Calculated properties

Compound; Symmetry; Case; Functional; Mean tensile surface stress (τ11 + τ22)/2 [N/m]
AgCuTiTe3; C2/m; (20-1) surface, ending in Te over Te and TiTe; r2SCAN+rVV10; 0.6